| Formula | Space group | System | Method | Remark | Surface formation energy [J/m²] |
|---|---|---|---|---|---|
| MgRh2Si | Fm-3m | (110) surface, 10.5 Å film | r2SCAN | - | 1.45 |
| (110)-oriented C1 P1 Sc3 surface | Cmcm | 6.6 Å thick film | r2SCAN+D3(BJ) | - | 2.00 |
| (100)-oriented molybdenum diphosphide surface | Cmc21 | 9.4 Å thick film | WC | doubtful: it includes the strain energy of another functional's geometry | 2.49 |
| (010)-oriented F1 La1 O4 Te1 surface | C2/m | 7.6 Å thick film | PBEsol | - | 0.32 |
| (001)-oriented B1 N1 Ti2 surface | Cmcm | 7.5 Å thick film | HSE06 | doubtful: it includes the strain energy of another functional's geometry | 3.05 |
| (100)-oriented Al2 Ca1 Te4 surface | I422 | 4.0 Å thick film | PBEsol | - | 0.21 |
| (100)-oriented Mn2 O8 Sn3 surface | C2/m | 10.0 Å thick film | HSE06 | - | 0.43 |
| (100)-oriented Mg4 Mn1 S1 Te4 surface | I-4 | 4.9 Å thick film | r2SCAN | doubtful: it includes the strain energy of another functional's geometry | 0.56 |
| V8Au | I4/mmm | (100) surface, 17.7 Å film | r2SCAN+SOC | doubtful: it includes the strain energy of another functional's geometry | 3.02 |
| (100)-oriented Ca4 In1 Zn3 surface | I4/mmm | 7.8 Å thick film | r2SCAN+D3(BJ)-ATM | - | 0.88 |
| (100)-oriented C4 Fe1 Sc3 surface | Immm | 5.0 Å thick film | PET-OMat-S (machine-learned potential) | - | 1.73 |
| ScZrZn2 | Cmcm | (010) surface, 4.7 Å film | BEEF-vdW | doubtful: it includes the strain energy of another functional's geometry | 1.38 |
| (11-20)-oriented Hg1 S3 Zn2 surface | R3m | 3.9 Å thick film | SevenNet-0 (machine-learned potential) | - | 0.19 |
| (110)-oriented In1 Pd1 Ti1 Zr1 surface | P4mm | 10.6 Å thick film | PBEsol | - | 1.53 |
| (11-20)-oriented molybdenum hemicarbide surface | R-3m | 10.4 Å thick film | r2SCAN+SOC | - | 3.36 |
| Cs2NiBr5 | I4mm | (100) surface, 11.3 Å film | r2SCAN | - | 0.13 |
| (100)-oriented Au1 La1 Si1 Zn2 surface | Imm2 | 12.7 Å thick film | SevenNet-0 (machine-learned potential) | - | 0.82 |
| (10-10)-oriented Ag1 Mg6 Pt2 surface | P-3m1 | 8.0 Å thick film | r2SCAN+SOC | doubtful: it includes the strain energy of another functional's geometry | 1.13 |
| (100)-oriented Pt1 Ru1 Sc1 Sn1 surface | I-4m2 | 10.7 Å thick film | optB88-vdW | doubtful: it includes the strain energy of another functional's geometry | 1.60 |
| (10-10)-oriented K4 Sb2 Zn1 surface | R-3m | 6.9 Å thick film | LDA | doubtful: it includes the strain energy of another functional's geometry | 0.44 |
| (110)-oriented ordered Cd0.5Hg0.5S surface | I-42d | 6.2 Å thick film | PET-OMat-S (machine-learned potential) | - | 0.28 |
| Cs2MgCl4 | I4/mmm | (100) surface, 7.6 Å film | PBEsol | - | 0.21 |
| (001)-oriented N4 Ti3 V2 surface | C2/m | 18.6 Å thick film | BEEF-vdW | doubtful: it includes the strain energy of another functional's geometry | 2.51 |
| (101)-oriented Hf1 Zn1 Zr4 surface | P4/mmm | 12.2 Å thick film | PBEsol | - | 1.91 |
| BaTiPt | P4/nmm | (101) surface, 11.6 Å film | MS-PBEl | doubtful: it includes the strain energy of another functional's geometry | 0.95 |
| (110)-oriented Au4 Ca5 Ge1 surface | P4/mmm | 10.0 Å thick film | r2SCAN | - | 0.70 |
| Hf2Nb3C2N3 | C2/m | (100) surface, 13.8 Å film | HSE06 | doubtful: it includes the strain energy of another functional's geometry | 3.80 |
| (101)-oriented tetragonal calcium dichloride surface | - | 13.9 Å thick film | HSE06 | doubtful: the cells may differ in a second way, such as a distortion that only some of them made, so their differences needn't come from the stated change | 0.30 |
| (110)-oriented As1 Ta3 surface | I-4 | 14.5 Å thick film | PBEsol | - | 2.03 |
| (11-20)-oriented Cu2 In1 Ir1 Sc4 surface | R-3m | 4.6 Å thick film | r2SCAN | - | 1.26 |
| (110)-oriented Co4 Ni1 surface | I4/m | 3.9 Å thick film | PBEsol+SOC | - | 3.08 |
| (100)-oriented N1 Zn1 Zr2 surface | Cmcm | 6.5 Å thick film | HISS | doubtful: it includes the strain energy of another functional's geometry | 2.25 |